* Al at the Σ11(113)[1-10] STGB in bcc Mo, sitting substitutionally on Mo positions, solute excess counted as 1.01 solute atoms per nm²: r²SCAN shortest Al-Mo distance 2.54 Å, Bader charge of the Al solute 1.25 e, expansion normal to the boundary, relative to the clean one -0.01 Å